Calculations on HfTi₂TaNbC₅ (Cm) with r2SCAN yield a cell volume per atom of 11.0 Å³/atom.
Calculations on Ni₃₁MnO₃₂ (P2/m) with r2SCAN+U yield a ΔH_f of -1.25 eV atom⁻¹.
With r2SCAN, we obtain for BaSiO3 (P63/mmc) a magnetic moment of 0.00 μ_B/atom.
Calculations on YInSe2 (R-3m) with the study of doping limits (r2SCAN, against HSE06's band edges) yield a p-type Fermi level limit above E_v of -0.36 eV and an n-type doping limit (E_CBM − E_F) of 1.15 eV.
With r2SCAN, we obtain for a (110)-oriented InTh₄Te₃ surface (Im3̄m) (remark: on the ThTe side of (110), next to Th) an energy barrier for dissociating gaseous CH₄ on the surface (r²SCAN) of 0.55 eV, a dissociation barrier of adsorbed CH₄ (r2SCAN) of 0.74 eV, an E_TS(CH₄ dissociation, r²SCAN) of 0.55 eV and a final-state energy for CH₄ dissociation onto adjacent sites (r2SCAN) of -0.37 eV.
Calculations on CaAlCrO4 (Pnma) with r2SCAN yield a cell volume per atom of 9.8 Å³/atom.
With r2SCANh, we obtain for PdIn7V7O28(SO4) (P1) a ρ_calc of 4.70 g/cm3 and an energy above the convex hull of competing phases of 19 meV per atom.
With r2SCAN, we obtain for a (110)-oriented Rb₃BiO₃ surface (P2₁3) an ionization potential of 3.88 eV.